Computed values

Crystal  Space group  Case  Method  Remark  ΔE_sub [eV]
CdSnAsSb  R3m  In substituting for Cd, 1 in 7  DFT (PBEsol)  doubtful  -0.1
In5AgLa  #123  substitutional strontium on the lanthanum site, 1 in 4  DFT (PBEsol)  -  0.7
Sn4Ni2Co  #166  substitutional manganese on the nickel site, 1 in 8  r2SCAN meta-GGA  doubtful  0.3
SrHfO3  Cmcm  Ba substituting for Sr (8-fold site), 1 in 8  DFT (PBEsol)  -  0.1
Ruddlesden–Popper Sn2Ba3O7  -  substitutional lead on the tin site, 1 in 4  DFT (PBEsol)  -  2.8
ordered BiSbSe0.5Te2.5  #12  substitutional lead on the bismuth site, 1 in 6  N12  doubtful: it includes the strain energy of another functional's geometry  0.4
NbLaBa2O6  #12  substitutional lead on the niobium site, 1 in 4  DFT (PBEsol)  -  8.5
PdFe2Zr5  #140  substitutional molybdenum on the iron site, 1 in 8  PET-OMat-S (machine-learned potential)  -  0.8